{"formula": "Ir₇Sn", "sg": "Fm3̄m, no. 225", "xc": "LDA (VWN)", "density of states within about 0.2 eV of the Fermi level [states/eV per atom]": 0.819}
{"formula": "YNi₄Ge", "sg": "Cmmm, no. 65", "xc": "MACE-MPA-0 (machine-learned potential)", "volume [Å³/atom]": 14}
{"formula": "AlBN2", "sg": "Pmn21", "case": "at 8 GPa", "xc": "DFT-HSE06", "calculated band gap [eV]": 5.7}
{"formula": "Al₃GaSnSb₂Te", "sg": "Cm, no. 8", "xc": "LMBJ", "electron effective mass [m_e]": 0.18}